## PdF3 + F⁻ channel of DEA to gaseous PdF4
B2GP-PLYP-D3(BJ)//ωB97X-D3(BJ) results
remark: not checked against measurements
reaction threshold energy from thermochemistry at 0 K: -1.73 eV

## gas-phase ion-pair formation e⁻ + PMe2(SMe) → PMe(SMe)⁺ + CH3⁻ + e⁻
PBE0-D3(BJ)//ωB97X-D3(BJ) results
remark: not checked against measurements
reaction threshold energy from thermochemistry at 0 K: 10.03 eV

## gas-phase dissociative ionization e⁻ + SnH2(NHMe2) → SnH(NHMe2) + H⁺ + 2 e⁻
r2SCAN-D4//ωB97X-D3(BJ) results
remark: not checked against measurements
reaction threshold energy from thermochemistry at 0 K: 16.31 eV

## gas-phase ion-pair formation e⁻ + RuCpMe(CO) → RuMe(CO)⁺ + Cp⁻ + e⁻
ωB97M-V//ωB97X-D3(BJ) results
remark: not checked against measurements
reaction threshold energy from thermochemistry at 0 K: 9.39 eV

## H⁻ formation from gaseous SiHF by electron-induced ion-pair dissociation, leaving SiF⁺
PBE0-D3(BJ)//ωB97X-D3(BJ) results
remark: not checked against measurements
reaction threshold energy from thermochemistry at 0 K: 9.92 eV

## gas-phase dissociative electron attachment e⁻ + PtMe3(OH) → PtMe3 + OH⁻
r2SCAN-D4//ωB97X-D3(BJ) results
remark: not checked against measurements
reaction threshold energy from thermochemistry at 0 K: 1.46 eV

## the gas-phase ion-pair formation e⁻ + HfF3(OH) → HfF3⁺ + OH⁻ + e⁻
ωB97M-V//ωB97X-D3(BJ) results
remark: not checked against measurements
reaction threshold energy from thermochemistry at 0 K: 12.09 eV

## O⁻ formation from gaseous WOCl by electron-induced ion-pair dissociation, leaving WCl⁺
ωB97M-V//ωB97X-D3(BJ) results
remark: not checked against measurements
reaction threshold energy from thermochemistry at 0 K: 13.89 eV

## gas-phase dissociative electron attachment e⁻ + AlCl3(NHMe2) → AlCl2(NHMe2)⁻ + Cl
ωB97M-V//ωB97X-D3(BJ) results
remark: not checked against measurements
reaction threshold energy from thermochemistry at 0 K: 4.03 eV

## gas-phase dissociative electron attachment e⁻ + nBuNH2 → nPr⁻ + CH2NH2, parent molecule: butylamine
ωB97M-V//ωB97X-D3(BJ) results
remark: not checked against measurements
reaction threshold energy from thermochemistry at 0 K: 3.49 eV

## the gas-phase dissociative ionization e⁻ + OsO4 → OsO3⁺ + O + 2 e⁻
ωB97M-V//ωB97X-D3(BJ) results
remark: not checked against measurements
reaction threshold energy from thermochemistry at 0 K: 15.43 eV

## gas-phase dissociative electron attachment e⁻ + PH(NMe2) → P(NMe2) + H⁻
B2GP-PLYP-D3(BJ)//ωB97X-D3(BJ) results
remark: not checked against measurements
reaction threshold energy from thermochemistry at 0 K: 2.61 eV

## gas-phase dissociative ionization e⁻ + AlH(nPr) → Al(nPr)⁺ + H + 2 e⁻
ωB97M-V//ωB97X-D3(BJ) results
remark: not checked against measurements
reaction threshold energy from thermochemistry at 0 K: 9.19 eV

## gas-phase dissociative ionization e⁻ + SiH3(NHtBu) → SiH3 + NHtBu⁺ (rearranged) + 2 e⁻
B2GP-PLYP-D3(BJ)//ωB97X-D3(BJ) results
remark: not checked against measurements
reaction threshold energy from thermochemistry at 0 K: 9.01 eV

## CN + H⁻ channel of DEA to gaseous HCN, parent molecule: hydrogen cyanide
PBE0-D3(BJ)//ωB97X-D3(BJ) results
remark: not checked against measurements
reaction threshold energy from thermochemistry at 0 K: 4.84 eV

## the gas-phase dissociative ionization e⁻ + dmae → (CH3)2NCH2CHO⁺ + H + 2 e⁻, parent molecule: 2-dimethylaminoethoxyl radical
B2GP-PLYP-D3(BJ)//ωB97X-D3(BJ) results
remark: not checked against measurements
reaction threshold energy from thermochemistry at 0 K: 8.47 eV

## gas-phase dissociative electron attachment e⁻ + Si(vinyl)3 → Si(vinyl)2 + C2H3⁻
ωB97M-V//ωB97X-D3(BJ) results
remark: not checked against measurements
reaction threshold energy from thermochemistry at 0 K: 2.15 eV

## VBr + Br⁻ channel of DEA to gaseous VBr2
CCSD(T)//ωB97X-D3(BJ) results
remark: not checked against measurements
reaction threshold energy from thermochemistry at 0 K: 1.01 eV

## dissociative ionization of gas-phase WClBr2 by electron impact to give WClBr⁺ + Br + 2e⁻
CCSD(T)//ωB97X-D3(BJ) results
remark: not checked against measurements
reaction threshold energy from thermochemistry at 0 K: 11.65 eV

## Sr⁺ + O + 2e⁻ channel of gas-phase SrO electron ionization
ωB97M-V//ωB97X-D3(BJ) results
remark: not checked against measurements
reaction threshold energy from thermochemistry at 0 K: 9.77 eV

## the gas-phase ion-pair formation e⁻ + AcOMe → CH3C(O)OCH2⁺ + H⁻ + e⁻, parent molecule: methyl acetate
PBE0-D3(BJ)//ωB97X-D3(BJ) results
remark: not checked against measurements
reaction threshold energy from thermochemistry at 0 K: 10.81 eV

## gas-phase DEA reaction e⁻ + ReCl → Re + Cl⁻
PBE0-D3(BJ)//ωB97X-D3(BJ) results
remark: not checked against measurements; includes a large, rough spin-orbit shift; a ground state's spin is unsure
reaction threshold energy from thermochemistry at 0 K: -0.03 eV

## the gas-phase dissociative ionization e⁻ + InFCl2 → InCl2⁺ + F + 2 e⁻
ωB97M-V//ωB97X-D3(BJ) results
remark: not checked against measurements
reaction threshold energy from thermochemistry at 0 K: 12.58 eV

## dissociative ionization of gas-phase GeH2FCl by electron impact to give GeH2Cl⁺ + F + 2e⁻
PBE0-D3(BJ)//ωB97X-D3(BJ) results
remark: not checked against measurements
reaction threshold energy from thermochemistry at 0 K: 13.23 eV